Computed values

formula & space group & system & functional & ionization potential (IP) [eV] \\
\hline
In2AlAs3 & Cmc21 & (110) slab, film thickness 4.1 Å & r2SCAN & 5.72 \\
CsBi2F7 & Cmmm & (100) slab, film thickness 14.5 Å & HISS & 7.76 \\